First-principles data

Calculations on IrAl (CsCl prototype), Σ3 (112)[1-10] symmetric tilt grain boundary, Cl on Al site (most compressed Al substitutional site, solute coverage 1/0.88 nm⁻²) with r²SCAN (remark: not checked against measurements) yield a segregation energy from a substitutional site in bulk IrAl (negative if bound) of -0.01 eV.